| crystal | space group | case | theory | remark | substitution energy [eV] |
|---|---|---|---|---|---|
| Sr2Au3Ga4Bi | C222, no. 21 | zinc on the gold site (5-fold site), substituted fraction x = 1/9 | HSE06 | - | 0.75 |
| B2 cobalt aluminide | Pm-3m, no. 221 | silicon on the aluminum site, substituted fraction x = 1/16 | HSE06 | - | 0.51 |
| Be2Ge2P3As | C2, no. 5 | gallium on the beryllium site, substituted fraction x = 1/8 | SevenNet-l3i5 (machine-learned potential) | - | 0.17 |
| HfZrTi4N6 | P3m1 | O substituting for N (site 2 of 6), 1 in 24 | HSE06 | - | -1.28 |
| PbS | P63/mmc | In substituting for Pb, 1 in 18 | MACE-MPA-0 (machine-learned potential) | - | 0.18 |
| Hf3MoC4 | P-1, no. 2 | boron on the carbon site (next to 5 Hf and 1 Mo), substituted fraction x = 1/16 | PBEsol | - | 0.66 |
| Ba4Mg3Zn | P4/mmm, no. 123 | indium on the zinc site, substituted fraction x = 1/4 | PBEsol | doubtful | -0.68 |
| Fe5Co | P4/mmm | Ni substituting for Co, 1 in 4 | PET-OMat-S (machine-learned potential) | - | 0.26 |
| Co2AuS4 | I41/amd, no. 141 | manganese on the gold site, substituted fraction x = 1/4 | PBEsol | doubtful: it relaxed to a cell whose proportions differ from the given one's by over 8% | -0.97 |
| Rb3MgH5 | I4/mcm, no. 140 | indium on the magnesium site, substituted fraction x = 1/4 | WC | doubtful: it includes the strain energy of another functional's geometry | 2.18 |
| La2IrPd | Fm-3m | Ni substituting for Ir, 1 in 8 | HSE06 | - | 1.02 |
| CrTi2MoN4 | P3m1, no. 156 | cobalt on the chromium site, substituted fraction x = 1/4 | PET-OMat-S (machine-learned potential) | - | 2.13 |
| Pb4Sn2S5Se | Pm, no. 6 | phosphorus on the sulfur site (site 1 of 5), substituted fraction x = 1/20 | HSE06 | doubtful: it includes the strain energy of another functional's geometry | 1.71 |
| ilmenite-type ZnSiO3 | R-3 | Rh substituting for Si, 1 in 8 | BLYP | doubtful: it includes the strain energy of another functional's geometry | 5.97 |
| TaNb5C6 | P-3m1, no. 164 | silicon on the carbon site (site 3 of 3), substituted fraction x = 1/24 | r2SCAN | - | 3.26 |
| α-Ti3C2Si | - | zirconium on the titanium site (3-fold site), substituted fraction x = 1/24 | PBEsol | - | 0.39 |